First-principles data

single Au adatom at a close-packed step of fcc Co(100)
functional: RPBE
d$_{NN}$(Co) at the step foot: 2.65 Å
q$_{Bader}$ at the step foot: -0.44 e
absolute Hirshfeld spin magnetic moment at the base of the step: 0.08 μB